Computed values

compound  case  theory  remark  quadrupole coupling C_Q of ⁶⁷Zn [MHz]
amorphous InGaZnO4 generated with a cooling rate of 3 K/ps  Zn atom (bonded to 4 O at 1.94 to 1.99 Å), pristine, quenched model 2  r²SCAN with semicore states  such values missed their lab check; a learned potential made the glass  20.6